Simulation summary

1. NaAsTe2 in R-3m, temperature: 600, carriers: holes, doping: 19: AMSET in r²SCAN with spin-orbit coupling Seebeck coefficient calculated with AMSET at 600 K and a hole concentration of 10¹⁹ cm⁻³ 542 uV/K